Calculated properties

DFT-r2SCAN predicts that W<sub>9</sub>O<sub>25</sub>Cl<sub>4</sub> (P-1) has a calculated least direct gap of 2.19 eV.

r²SCAN linear response gives CsFe<sub>2</sub>F<sub>7</sub> (Pmc2<sub>1</sub>) (transition: Néel) a Curie-Weiss temperature by linear response of -537 K, a magnon bandwidth by linear response of 62 meV and a magnon speed by linear response of 23.4 km/s.

DFT-PBE predicts that IrF3 (R-3c) has a density of 8.05 g/cm³, an energy above competing phases of 48 meV/atom and a cohesive energy of 3.97 eV/atom.

DFT-r2SCAN gives MnIr3Pt2Cu2 (P4/mmm) a density of 17.29 g/cm³, a cohesive energy of 5.66 eV/atom and a states at Fermi level of 0.605 per eV per atom.

DFT-r2SCAN gives MgTeO<sub>4</sub> (P2/c) a density of 5.43 g/cm³, an energy above competing phases of -54 meV/atom and a cohesive energy of 4.33 eV/atom.

the learned potential PET-MAD gives BaRh4P4 (Cmmm) a height above the crystal of the lowest other structure found, in a learned potential at its own relaxed structures of 40 meV per atom.

PBEsol+DMFT at 600 K gives manganese chromate (Cmcm) (double counting: following, kelvin: 600) a magnetic ions' share of the states at the poorer edge of the gap by DMFT, taken as 0 if there is no gap or a wide band sets it of 3 % and a mean lasting moment of the Mn atoms by DMFT of 4.7 μB.

r²SCAN+D4 predicts that (CH<sub>3</sub>N<sub>2</sub>S)(SCN) (P1) has a magnetic moment of 0.0 μB/atom.

r²SCAN+rVV10 predicts that LiSnTeI (P4/mmm) has a volume of 30 Å³/atom.

DFT-r2SCAN gives Rb<sub>3</sub>NaBe<sub>2</sub>F<sub>8</sub> (P-3m1) a density of 3.53 g/cm³, an energy above competing phases of -4 meV/atom and a cohesive energy of 4.58 eV/atom.

r²SCAN+rVV10 gives Cs<sub>2</sub>BiCl<sub>5</sub> (C2/m) an energy above competing phases of 10 meV/atom.

DFT-r2SCAN gives Eu<sub>2</sub>PdTl (P4/mmm) a formation energy of -0.6 eV/atom.

DFT-r2SCAN predicts that phenakite-type LiAlGeO<sub>4</sub> has a calculated least direct gap of 4.77 eV.

DFT-r2SCAN gives Tb3Os (P42/nbc) (no spin) a volume of 25 Å³/atom.

HSEsol predicts that cesium lead tribromide (Cmcm) has a formation energy of -1.4 eV/atom.

DFT-PBE predicts that Fe<sub>2</sub>VSn (I4/mmm) has a largest atomic moment of 1.46 μB, a magnetisation of 0.00 T, a size of the spin polarisation at Fermi level of 0.0 % and a lead of parallel spins over the best other order of -77 meV per magnetic atom.